Simulation summary

According to HSE, Ga on Ti's site in rutile TiO2 (P42/mnm) (charge +1, spin 1, about Cs symmetry, nucleus: O with 3 Ti at 1.93 to 2.00 Å, 2.75 Å from the atom with the most spin, mean of 4 alike) has an isotropic ¹⁷O hyperfine coupling a of -1.57 MHz, an axial ¹⁷O hyperfine coupling b (A∥ = a + 2b) of -1.77 MHz, a quadrupole coupling eQVzz/h of ¹⁷O of 1.56 MHz, a field-gradient asymmetry η of 0.80, a net spin on the atom (in its Voronoi cell) of 0.018 electrons and a net s spin on the atom (in its PAW sphere) of 0.001 electrons.

At the HSE level, a complex of arsenic substituting for silicon and arsenic substituting for silicon in α-quartz silicon(IV) oxide (charge +1, spin 1/2, about C1 symmetry, nucleus: O with 1 Si at 1.65 Å and 1 As at 1.78 Å, 1.78 Å from the atom with the most spin) (remark: this charge is never the stable one) shows an isotropic ¹⁷O hyperfine coupling a of -61.9 MHz, an axial ¹⁷O hyperfine coupling b (A∥ = a + 2b) of -41.0 MHz, a quadrupole coupling eQVzz/h of ¹⁷O of -6.50 MHz, a field-gradient asymmetry η of 0.77, a net spin on the atom (in its Voronoi cell) of 0.225 electrons and a net s spin on the atom (in its PAW sphere) of 0.008 electrons.

At the r2SCAN on HSE06 geometries level, Fe on Hf's site in monoclinic HfO2 (P21/c) (charge +1, spin 5/2, about C1 symmetry, nucleus: O with 1 Fe at 1.80 Å and 2 Hf at 2.15 to 2.19 Å, 1.8 Å from the atom with the most spin) (remark: in a test radical the isotropic part was over 25% off the all-electron value) shows an isotropic ¹⁷O hyperfine coupling a of -8.24 MHz and an axial ¹⁷O hyperfine coupling b (A∥ = a + 2b) of -4.43 MHz.

At the DD-PBE0 on HSE06 geometries level, C on O's site in α-Al2O3 (R-3c) (charge +3, spin 1/2, about C1 symmetry, nucleus: O with 4 Al at 1.85 to 2.00 Å, 2.51 Å from the atom with the most spin) shows an isotropic ¹⁷O hyperfine coupling a of -17.7 MHz, an axial ¹⁷O hyperfine coupling b (A∥ = a + 2b) of -6.62 MHz, a quadrupole coupling eQVzz/h of ¹⁷O of 2.79 MHz and a net spin on the atom (in its Voronoi cell) of 0.039 electrons.

At the DD-PBE0 on HSE06 geometries level, phosphorus substituting for oxygen in indium gallium zinc oxide (P2/m, #10) (Ga and Zn ordered in rows, charge +2, spin 1/2, on the O site with 2 Ga and 2 Zn at a mean 2.03 Å, about C1 symmetry, nucleus: O with 2 Ga at 1.94 to 1.96 Å and 2 Zn at 1.99 to 2.07 Å, 3.26 Å from the atom with the most spin) (remark: this charge is never the stable one) shows an isotropic ¹⁷O hyperfine coupling a of -22.5 MHz, an axial ¹⁷O hyperfine coupling b (A∥ = a + 2b) of -8.00 MHz, a quadrupole coupling eQVzz/h of ¹⁷O of 3.12 MHz and a net spin on the atom (in its Voronoi cell) of 0.048 electrons.